Simulation summary

| formula | space group | system | method | remark | formation enthalpy [eV] |
|---|---|---|---|---|---|
| In6GaN7 | Imm2 | neutral In interstitial, 28-atom cell, from the pure elements | SevenNet-0 (machine-learned potential) | - | 4.13 |
| rhombohedral Zn₂Cd₅S₆Se | R3m | neutral vacancy on the Cd sublattice (site 2 of 5), 42-atom simulation cell, with respect to the elemental phases | DFT (PBEsol) | doubtful | 3.93 |
| HfTiW14 | Cmmm | neutral W vacancy (site 4 of 6), 32-atom cell, from the pure elements | DFT (PBEsol) | - | 3.96 |
| K2Li2PbO4 | C2/m | neutral Li interstitial, 27-atom cell, from the pure elements | hybrid DFT (HSE06) | doubtful: it includes the strain energy of another functional's geometry | -0.11 |
| trigonal Ga₂PdY₃Mg₃ | P31m | neutral vacancy on the Y sublattice, 27-atom simulation cell, with respect to the elemental phases | hybrid DFT (HSE06) | doubtful: it includes the strain energy of another functional's geometry | 3.69 |
| trigonal Al₂V₃HfC₂ | P3m1 | neutral vacancy on the C sublattice (next to 3 Hf and 3 V), 32-atom simulation cell, with respect to the elemental phases | r2SCAN+SOC | doubtful: it includes the strain energy of another functional's geometry | 2.83 |
| orthorhombic SnPdPtRh | Pmmm | neutral Sn antisite on the Rh site, 32-atom simulation cell, with respect to the elemental phases | DFT (PBEsol) | - | -0.08 |
| TiWPt2Si4 | P4/mmm | neutral Ti-on-Pt antisite (next to 2 Pt, 8 Si and 4 W), 32-atom cell, from the pure elements | DFT (PBEsol) | - | 0.86 |
| cubic Co₇V | Fm3̄m | neutral vacancy on the vanadium sublattice, 32-atom supercell, Co-rich conditions | MACE-MPA-0 (machine-learned potential) | - | 1.72 |
| tetragonal CoLaBC | P4/nmm | neutral B antisite on the C site, 32-atom simulation cell, with respect to the elemental phases | DFT (PBEsol) | - | -0.70 |
| trigonal W₃TaSSe₇ | P3m1 | neutral vacancy on the Se sublattice (site 6 of 7), 36-atom simulation cell, with respect to the elemental phases | PET-OMat-S (machine-learned potential) | doubtful: it includes the strain energy of another functional's geometry | 3.08 |
| cubic ordered BaZr₀.₅Ti₀.₅O₃ | Fm3̄m | neutral Ba antisite on the Ti site, 40-atom simulation cell, with respect to the elemental phases | SevenNet-0+D3(BJ) (machine-learned potential) | - | 9.67 |
| orthorhombic Ga₂In₂IrSr | Pmma | neutral vacancy on the Ir sublattice, 24-atom simulation cell, with respect to the elemental phases | BLYP | doubtful: it includes the strain energy of another functional's geometry | 1.25 |
| rock-salt ScN | - | neutral vacancy on the N sublattice, 32-atom supercell, Sc-rich conditions | PET-OMat-S (machine-learned potential) | - | -0.49 |
| orthorhombic ScY₂N₃ | Cmc2₁ | neutral Cu at an interstitial site, 36-atom simulation cell, with respect to the elemental phases | MACE-MPA-0 (machine-learned potential) | doubtful | 2.38 |
| orthorhombic PdLa₂Si₃ | Fmmm | neutral vacancy on the La sublattice (next to 4 Pd and 8 Si), 24-atom simulation cell, with respect to the elemental phases | r2SCAN+SOC | doubtful: it includes the strain energy of another functional's geometry | 4.17 |